{"formula": "Sr2Rh4GaGe3", "sg": "P-4m2", "xc": "DFT (r2SCAN)", "worst-axis resistivity scaling figure of merit ρ_0 × λ [×10⁻¹⁶ Ω m²]": 32.3}
{"formula": "ordered LaTe0.8S0.2", "sg": "No. 139", "xc": "r²SCAN+rVV10", "computed band gap with SOC [eV]": 0.00}
{"formula": "Cr3Ir5", "sg": "No. 139", "xc": "DFT (r2SCAN)", "computed band gap with SOC [eV]": 0.00}
{"formula": "SrLa2Se4", "sg": "No. 63", "xc": "r²SCAN+rVV10", "c-axis hole effective mass [m₀]": 0.42, "hole effective mass along b [m₀]": 4.0, "a-axis hole mass m_h,a [m₀]": 5.3}